First-principles data

Calculations on TiCuAl [P-6m2] with r²SCAN yield a density of electronic states g(E) within roughly 0.4 eV on either side of the Fermi level of 0.711 states/eV per atom.